formula	symmetry	system	functional	average volume per atom [Å^3/atom]
rhombohedral Zr3TaNb8	#160	-	r2SCAN+D3(BJ)	19.4
orthorhombic ordered PbZnS1.5Te0.5	#38	-	DFT-r2SCAN	27.8
Y5ScZn6	Immm	-	PET-MAD-S 1.6 (machine-learned potential)	22.0
trigonal Ti2SnSSe5	#156	-	rev-vdW-DF2	22.8
tetragonal CaYSe2	#123	-	AM05	24.0
tetragonal Ag3InAl2Se6	#82	pressurized to 4 GPa	DFT-PBEsol	23.7
tetragonal ordered Mg0.2Cd0.4Hg0.4Te	#119	[001] axis strained uniaxially by -2%	PET-MAD-S 1.6 (machine-learned potential)	34.9
orthorhombic TaNbFe	#69	-	DFT-r2SCAN	15.5